First-principles data

## La9InGe3S21 in R3
r²SCAN results
mean Bader charge (La): 1.96 e
mean Bader charge (In): 1.37 e
mean Bader charge (Ge): 1.44 e
mean Bader charge (S): -1.11 e

## Nb12PdAl3 in Pmmm
r²SCAN results
mean Bader charge (Nb): 0.19 e
mean Bader charge (Pd): -1.56 e
mean Bader charge (Al): -0.24 e

## Nb3Rh4Zn in Pmma
r²SCAN results
mean Bader charge (Nb): 1.15 e
mean Bader charge (Rh): -0.91 e
mean Bader charge (Zn): 0.18 e

## Nb5Sb in Cmmm
r²SCAN results
mean Bader charge (Nb): 0.21 e
mean Bader charge (Sb): -1.06 e

## YVSi in P4/nmm
r²SCAN results
mean Bader charge (Y): 1.45 e
mean Bader charge (V): 0.60 e
mean Bader charge (Si): -2.05 e

## Nb12CuAl3 in Pmmm
r²SCAN results
mean Bader charge (Nb): 0.14 e
mean Bader charge (Cu): -0.99 e
mean Bader charge (Al): -0.23 e

## Hf3Cu2In3 in P-62m
r²SCAN results
mean Bader charge (Hf): 1.28 e
mean Bader charge (Cu): -1.12 e
mean Bader charge (In): -0.53 e

## La3RuIn in P-1
r²SCAN results
mean Bader charge (La): 0.94 e
mean Bader charge (Ru): -1.48 e
mean Bader charge (In): -1.33 e

## C10H20I2N2O2Si2 in P21/c
r2SCAN+rVV10 results
mean Bader charge (N): -1.31 e
mean Bader charge (H): 0.06 e
mean Bader charge (Si): 2.88 e
mean Bader charge (C): -0.04 e
mean Bader charge (O): -1.34 e
mean Bader charge (I): -0.65 e

## BaNi5Sb3 in Cmcm
r²SCAN results
mean Bader charge (Ba): 1.26 e
mean Bader charge (Ni): -0.17 e
mean Bader charge (Sb): -0.13 e

## Li2ThBr6 in P-31m
r2SCAN+rVV10 results
mean Bader charge (Li): 0.91 e
mean Bader charge (Th): 2.45 e
mean Bader charge (Br): -0.71 e

## V3Fe3C in Fd-3m
r²SCAN results
mean Bader charge (V): 1.10 e
mean Bader charge (Fe): -0.46 e
mean Bader charge (C): -1.91 e

## Rh2CuZn in C2/m
r²SCAN results
mean Bader charge (Rh): -0.30 e
mean Bader charge (Cu): 0.16 e
mean Bader charge (Zn): 0.44 e

## SrAg2Zn9 in R-3m
r²SCAN results
mean Bader charge (Sr): 1.28 e
mean Bader charge (Ag): -0.18 e
mean Bader charge (Zn): -0.10 e

## CaAg2ZnIn in Imm2
r²SCAN results
mean Bader charge (Ca): 1.42 e
mean Bader charge (Ag): -0.58 e
mean Bader charge (Zn): -0.31 e
mean Bader charge (In): 0.05 e

## Ca2Cu3ZnP4 in P-4m2
r²SCAN results
mean Bader charge (Ca): 1.44 e
mean Bader charge (Cu): 0.12 e
mean Bader charge (Zn): 0.56 e
mean Bader charge (P): -0.95 e

## Ba8RhPt2In in P2/m
r²SCAN results
mean Bader charge (Ba): 0.95 e
mean Bader charge (Rh): -1.95 e
mean Bader charge (Pt): -1.86 e
mean Bader charge (In): -1.96 e

## Cu2NbGe in P4/mmm
r²SCAN results
mean Bader charge (Cu): -0.25 e
mean Bader charge (Nb): 1.05 e
mean Bader charge (Ge): -0.55 e

## LaPt2Ge in Pnma
r²SCAN results
mean Bader charge (La): 1.64 e
mean Bader charge (Pt): -0.94 e
mean Bader charge (Ge): 0.23 e

## Sc2PdAl3 in P6_3/mmc
r²SCAN results
mean Bader charge (Sc): 1.42 e
mean Bader charge (Pd): -3.04 e
mean Bader charge (Al): 0.06 e

## La2Pd4Si3P in P4mm
r²SCAN results
mean Bader charge (La): 1.60 e
mean Bader charge (Pd): -0.63 e
mean Bader charge (Si): 0.10 e
mean Bader charge (P): -1.00 e

## Li3Ag5F8 in R-3m
r²SCAN results
mean Bader charge (Li): 0.92 e
mean Bader charge (Ag): 0.72 e
mean Bader charge (F): -0.80 e

## VS2 in R-3m
r2SCAN+rVV10 results
mean Bader charge (V): 1.58 e
mean Bader charge (S): -0.79 e

## Ag2ScNpO6 in P2_1/c
r²SCAN results
mean Bader charge (Ag): 0.74 e
mean Bader charge (Sc): 2.14 e
mean Bader charge (Np): 2.91 e
mean Bader charge (O): -1.09 e